First-principles data

Compound  Symmetry  Functional  Result
LiHfSbS4  Imma  r2SCAN meta-GGA  nearest neighbours (Li–S) 2.46 Å; nearest neighbours (Hf–S) 2.53 Å; nearest neighbours (Sb–S) 2.71 Å
CaY2Si6  P6/mmm  r2SCAN meta-GGA  nearest neighbours (Si–Si) 2.33 Å; nearest neighbours (Y–Si) 3.10 Å; nearest neighbours (Ca–Si) 3.11 Å